Formula	Symmetry	Case	Functional	Remark	Formation energy with Fermi level in mid gap [eV]
Sr4Zr3TiO12	P-1	Tb on Sr's site, site 2i at 0.5 0.98 0.74, in the growth that favours it most	r2SCAN with HSE06 band edges	further charges may be stable	-1.55